First-principles data

## Al [Fm-3m], palladium replacing aluminum at the pure edge (1/2)⟨110⟩ dislocation, Burgers vector 1/2⟨110⟩, line along ⟨112⟩, glide plane (111), one defect per 9.8 Å of line
GGA-PBEsol results
Pd nearest-neighbour distance in bulk: 2.8 Å
Löwdin charge of Pd in the bulk: 0.50 e

## AlRu [Pm-3m], palladium on a ruthenium site at an antiphase domain boundary lying on (110), with a shift of 1/2[1-11], after sliding sideways from the ideal structure
r²SCAN results
shortest interatomic distance from Pd at the site adjacent to the fault plane (closest site): 2.581 Å
distance between Pd and its closest neighboring atom, far from the fault: 2.632 Å
defect relaxation volume away from the fault, in the bulk-like region: 1.0 Å^3

## Cu [Fm-3m], palladium replacing copper at the pure edge (1/2)⟨110⟩ dislocation, Burgers vector 1/2⟨110⟩, line along ⟨112⟩, glide plane (111), one defect per 8.7 Å of line
GGA-PBEsol results
Pd nearest-neighbour distance at the dislocation core: 2.5 Å
Löwdin charge on Pd at the dislocation core: -0.20 e
separation between the most favourable binding site and the centre of the dislocation core: 5.5 Å
excess Voronoi volume of the lowest-energy site, evaluated in the undecorated dislocation core: 5.8 %